{"formula": "hydroxylated α-cristobalite SiO2(101) (4.9 OH/nm², single silanols)", "case": "etch step (*O)3Si(NH2) + HCl(g) → (*O)3SiCl + NH3(g) (HCl replacing NH2), 1.63 nm² cell", "xc": "HSE06-D3(BJ)//r2SCAN+rVV10", "remark": "not checked against measurements; a proton is already shared or passed in the adsorbed state", "adsorption energy before reaction (negative if bound) [eV]": -0.86}